Simulation summary

crystal & system & functional & remark & result \\
\hline
the aqueous oxidation of the Ge-Ge bond of Ge(OH)3-GeH3 (a cluster model of germanium) by H2O2 with NH3 & 3 further explicit waters, etchant at 1 mol/L, its parts already together, multistep oxidation & ωB97M-V/C-PCM//B3LYP-D4 & this method missed its lab check; probably too high, as this functional overestimates saddles with a long O-O bond & Gibbs free energy change from the free reactants to the second transition state (Ge–O bond forms as the Ge–Ge and O–O bonds break, with 2 hydrogen transfers) at 25 °C 100.9 kJ/mol \\
Si(CH$_3$)$_3$-NHSiH$_3$ + 2 HF reaction (aqueous, Si-N cleavage, SiCN cluster model) & 3 extra explicit H2O, [preassociated etchant] = 1 M, associative mechanism & ωB97M-V/SMD//B3LYP-D4 & this method missed its lab check; in ωB97M-V/SMD it lies below a neighboring minimum, so is no barrier from that side & Gibbs free energy of TS2 (Si–N bond cleavage) relative to the separated reactants at 25 °C 8.6 kJ/mol \\
bond-cleaving attack of HF, accompanied by HCl, on the Si–N bond of the Si3N4 cluster model Si(OH)F$_2$-NHSiH$_3$ in water & 3 extra explicit H2O, [preassociated etchant] = 1 M, associative mechanism & PBE0-D3(BJ)/SMD//B3LYP-D4 & this method missed its lab check; no saddle was found, so a constrained structure stands in for it & Gibbs free energy of TS2 (Si–N bond cleavage) relative to the separated reactants at 25 °C -3.7 kJ/mol \\
SiH$_2$(GeH$_3$)-GeH$_3$ + NH$_4$⁺/F⁻ (aqueous Si–Ge cleavage, SiGe cluster model) & 3 extra explicit H2O, [preassociated etchant] = 1 M, associative mechanism & ωB97M-V/SMD//B3LYP-D4 & this method missed its lab check; no saddle was found, so a constrained structure stands in for it; in ωB97M-V/SMD it lies below a neighboring minimum, so is no barrier from that side & Gibbs free energy of TS2 (Si–Ge bond cleavage) relative to the separated reactants at 25 °C 68.0 kJ/mol \\